First-principles data

[HSE] ZrPd (P4/nmm, tetragonal) (remark: without LO-TO splitting): highest zone-center phonon frequency = 212 cm⁻¹
[HSE] SnBr2 (tin(II) bromide) (Pnma, orthorhombic), +3% [001] uniaxial strain: calculated smallest direct gap = 3.114 eV [lab value: unstrained SnBr2 (Pnma): band gap 3.4 eV]